[r²SCAN] Ru4Ir (No. 187), Pd at the Ru position (site 1 of 5), 12.5% Pd: DOS within ~0.4 eV of EF = 0.881 states/eV per atom